First-principles data

Q: What does r2SCAN give for wurtzite GaN alloyed with Mg and Nb at 33.3% and 16.7% of the cation sites, respectively (cell relaxed to zero stress, single Ga24Mg16Nb8N48 SQS, lowest-energy polarization inversion path found with no imposed uniformity, 48 f.u.) (remark: not checked against measurements)?
A: The transition-state energy for polarization switching, relative to the initial polar state is 54.1 meV per formula unit.